Formula  Symmetry  Method  Formation energy [eV per atom]
Sr6ScGa(BO3)6  R-3, rhombohedral  r2SCAN  -3.04
CsYCuTe3  Cmcm, orthorhombic  optB86b-vdW  -0.97
Mg3B2O2  R-3m, rhombohedral  rev-vdW-DF2  -1.69
Ra2SrMoO6  I4/m, tetragonal  r²SCAN+U  -2.79